{"compound": "single Re atom on freestanding 1H-phase WS2 monolayer with both S atoms removed from each of two neighbouring columns", "method": "HSE06+rVV10 on r2SCAN+rVV10 geometries", "remark": "not checked against measurements; leaving the opening costs more; at its deepest site the atom has taken the place of one W, which it pushed off", "out-of-plane migration barrier through the layer, starting at the deepest site [eV]": 1.74}
{"compound": "the reaction Si3H8* + Cl* → SiH3SiH2SiH2* + HCl* on Co/Si-terminated CoSi(100) precovered with 8.5 Cl per nm²", "system": "1.17 nm² cell", "method": "harmonic transition-state theory on rev-vdW-DF2", "remark": "this method missed its lab check on clean surfaces' barriers; the surface itself rearranges; the layer rearranges into a higher form than its reference, and a lower one may exist; the barrier may be too high, as the path starts above the reactants' lowest state", "log10 of the reverse rate constant in s⁻¹ at 300 °C, per site at unit coverages": -3.3}
{"compound": "aqueous H2O2–HCl oxidation of the Si–H bond of SiH2(GeH3)–H as a molecular model of SiGe", "system": "+3 explicit H2O, [preassociated etchant] = 1 M, one-step oxidation", "method": "PBE0-D3(BJ)/SMD//B3LYP-D4", "remark": "this method missed its lab check", "Gibbs free energy of the reactant complex relative to the separated reactants at 25 °C [kJ/mol]": 29.4, "Gibbs energy barrier ΔG‡ from separated reactants, new Si-O and H-O bonds, cleaved Si-H and O-O bonds and H transfer, 25 °C [kJ/mol]": 118.8, "G(product complex) − G(separated reactants) at 25 °C [kJ/mol]": -402.3}
{"compound": "NH2NH on Ru(0001) with 1.3 chd nm⁻² preadsorbed", "system": "1.59 nm² cell, chd: 1,3-cyclohexadiene", "method": "RPBE//rev-vdW-DF2", "remark": "the same calculation in rev-vdW-DF2 missed its lab check on clean surfaces; the search may have missed a lower arrangement of the layer", "E_f (vs. NH3(g), H2(g)) [eV]": 1.32}
{"compound": "a-In-Ga-O (cation ratio In:Ga = 1:5)", "system": "H atom (neighbours Ga at 1.61 Å (which has 3 O), In at 2.33 Å (4 O); nearest O at 2.37 and 2.56 Å) at an O vacancy with one H 2.8 Å away (charge 0; as H on metal; the missing O was bonded to 1 In and 2 Ga; the metals nearest to the vacant site are Ga at 2.1 Å, In at 2.2 Å, Ga at 2.6 Å, In at 2.8 Å and Ga at 3.2 Å)", "method": "LAK on r2SCAN geometries", "remark": "a learned potential made the glass; this form is never the stable one in HSE06", "N_s↑ − N_s↓ in the atom's PAW sphere [electrons]": 0.007}
{"compound": "hydroxylated hexagonal La2O3(0001) (10.0 OH/nm²)", "system": "F atom (bonded to 3 La of the surface) of reacted XeF2 (split into Xe (with no bond to the surface) and 2 × F (on La)), areal coverage of 0.83 per square nanometer", "method": "r2SCAN ΔSCF on r2SCAN+rVV10 geometries", "remark": "not checked against measurements; one of several forms of this termination; the surface is metastable, as it has a lower form; other products may be lower; a little less sure, as it converged slowly", "chemical shift ΔE_b of the fluorine 1s binding energy relative to fluorine bonded to xenon in XeF2 vapour [eV]": -3.90, "final-state relaxation contribution to the F 1s chemical shift from fluorine bonded to xenon in the free XeF2 molecule [eV]": -1.16}
{"compound": "a-In-Ga-O (cation ratio In:Ga = 3:1)", "system": "H atom (of a hydroxyl; nearest O at 1.002 and 1.71 Å; its O has Ga at 2.04 Å (which has 5 O), In at 2.17 Å (5 O), In at 2.49 Å (5 O)) at an O vacancy holding two H (charge +2; as one H on metal and a hydroxyl; the missing O was bonded to 3 In and 1 Ga; nearest metals Ga at 2.0 Å, In at 2.1 Å, In at 2.2 Å, In at 2.4 Å and In at 3.6 Å)", "method": "LAK on r2SCAN geometries", "remark": "such values missed their lab check, which had only other elements; a learned potential made the glass", "C_Q(²H) [MHz]": 0.189, "η_Q": 0.05}
{"compound": "clean Al(111)", "system": "Cu atom (in C5H7CuO2; bonded to O, and to 3 Al of the surface) of the adsorbed product of the step Cu(acac)2 → Cu(acac)* + acac*, areal coverage of 0.91 per square nanometer", "method": "r2SCAN ΔSCF on r2SCAN+rVV10 geometries", "remark": "not checked against measurements; the product may have lower forms; less sure for a transition metal in a compound", "core-level Cu 2p3/2 binding-energy shift (relative to Cu bonded to 2 O and 2 C in gaseous Cu(hfac)(vtms), after adding the adsorbate-free surface's work function) [eV]": -2.59, "initial-state part of the Cu 2p3/2 shift (relative to Cu bonded to 2 O and 2 C in gaseous Cu(hfac)(vtms), after adding the adsorbate-free surface's work function) [eV]": 0.00, "final-state (screening) part of the Cu 2p3/2 shift (relative to Cu bonded to 2 O and 2 C in gaseous Cu(hfac)(vtms), after adding the adsorbate-free surface's work function) [eV]": -2.59}